Compound  Space group  Theory  Absorption of a small sphere in water (400 to 700 nm) [μm²/μm³]  Absorption of a small sphere in water (700 to 1350 nm) [μm²/μm³]
CaPd2Ga5 intermetallic  Immm  r2SCAN  16  3.8
yttrium phosphide (YP2)  P2_1/c  r2SCAN  6.7  1.3
cerium europium phosphide (CeEuP2)  R-3m  r²SCAN+rVV10  17  4.5
Ta4Sb  I4/m  r2SCAN  9.7  4.3
Y2Pt4Al3Sn intermetallic  P-4m2  r2SCAN  23  5.5
RhPd3Si4  Pm  r2SCAN  12  7.8
scandium palladium selenide (ScPd5Se)  P4/mmm  r2SCAN  15  3.2
rubidium europium sulfide (RbEuS2)  R-3m  r²SCAN+rVV10  5.5  5.7
TiNi15Sn4 intermetallic  P4/mmm  r2SCAN  17  2.8
YCo3B2  P6/mmm  r2SCAN  16  4.7
Au5In  C2/m  r2SCAN  26  1.7
Mg4Ag3Ga4 intermetallic  C2/m  r2SCAN  9.5  2.6
ZrVFe intermetallic  Imma  r2SCAN  12  3.4
MgTaCo2 intermetallic  Fm-3m  r2SCAN  9.0  4.2
Zr2Pt9Zn intermetallic  P4/mmm  r2SCAN  8.2  2.7
Mg3Cu4Ga2 intermetallic  C2/m  r2SCAN  19  2.7
TiRhPtIn intermetallic  I-4m2  r2SCAN  8.6  4.0
CN7Ti8  Fm-3m  r2SCAN  37  2.3
calcium gold germanide (Ca2Au7Ge2)  C2/m  r2SCAN  22  4.0
LaZn2Ge2  I4/mmm  r2SCAN  12  4.5
MoFeRh2  I4/mmm  r2SCAN  6.9  3.0
bismuth tin sulfide (Bi2Sn5S8)  P-3m1  r²SCAN+rVV10  7.7  2.2
nickel monoboride  Pnma  r2SCAN  18  6.9
YCd2 intermetallic  P6/mmm  r2SCAN  23  6.8